DFT results

HSE06+D3 run on monoclinic C2N2O6Se2 (space group C2/c, #15) finished: volume = 15 Å³ per atom
PBEsol run on orthorhombic SnGe2STe2 (space group Imm2, #44) finished: volume = 26 Å³ per atom
PET-OMat-S (machine-learned potential) run on rhombohedral AgF2H (space group R-3m, #166) finished: volume = 15 Å³ per atom
PET-OMat-S (machine-learned potential) run on tetragonal Ag2Li2TiS4 (space group I-42m, #121), +1% uniaxial strain along [001] finished: volume = 21 Å³ per atom
SG4 run on Ba2NiLi3Si2 (space group P3m1) finished: volume = 22 Å³ per atom
PET-OMat-S (machine-learned potential) run on monoclinic Ca2Co2N3 (space group C2/m, #12), at 20 GPa finished: volume = 11 Å³ per atom
r2SCAN run on monoclinic Ca2RhZnO6 (space group C2/m, #12), at 2.5 GPa finished: volume = 11 Å³ per atom
SevenNet-l3i5 (machine-learned potential) run on CaPt3Si2 (space group P6/mmm) finished: volume = 17 Å³ per atom